Simulation summary

a fit to the RPA's screening (on r²SCAN's bands) gives TiBeCs₂O₄ (F4̄3m) a screening parameter μ of 1.36 Å⁻¹.
a fit to the RPA's screening (on r²SCAN's bands) predicts that Al2O3 (Pbcn) has a screening parameter μ of 1.50 Å⁻¹.
a fit to the RPA's screening (on r²SCAN's bands) gives sulvanite-type Cu3TaSe4 (P-43m) a screening parameter μ of 1.26 Å⁻¹.
a fit to the RPA's screening (on r²SCAN's bands) gives MoZrPbO₆ (R3m) a screening parameter μ of 1.33 Å⁻¹.
a fit to the RPA's screening (on r²SCAN's bands) predicts that Sc10TaNb9O40 (P2) has a screening parameter μ of 1.41 Å⁻¹.
a fit to the RPA's screening (on r²SCAN's bands) predicts that Ga₂Zn₃Te₄ (Pmm2) has a screening parameter μ of 1.15 Å⁻¹.
a fit to the RPA's screening (on r²SCAN's bands) predicts that Na2SbBr5 (P-1) has a screening parameter μ of 1.12 Å⁻¹.
a fit to the RPA's screening (on r²SCAN's bands) predicts that BeZn₂Se₃ (Cmc2₁) has a screening parameter μ of 1.24 Å⁻¹.